wurtzite GaN [P63mc], B on Ga's site next to a vacancy of N, charge +1, atom: N with 1 B at 1.53 Å and 3 Ga at 2.03 to 2.04 Å, 1.5 Å from the defect / r2SCAN ΔSCF (remark: such values missed their lab check) / core-level N 1s binding-energy shift (relative to the perfect crystal) 0.90 eV / initial-state part of the N 1s shift (relative to the perfect crystal) 0.85 eV / final-state (screening) part of the N 1s shift (relative to the perfect crystal) 0.05 eV
amorphous SiO2 with 4.1 OH groups/nm², N atom (in C6H20AlN3; bonded to H, 2 C and Al; donating an H bond to O) of reacted Al(NMe2)3 (turned into C6H20AlN3 (with H2 from the slab, on O)), coverage 0.69 per nm² / HSE06 ΔSCF on r2SCAN+rVV10 geometries (remark: not checked against measurements; one small patch, and a learned potential made the glass; the surface is metastable, as it has a lower form; other products may be lower) / core-level N 1s binding-energy shift (relative to N bonded to 2 C and Al in gaseous Al(NMe2)3) 2.71 eV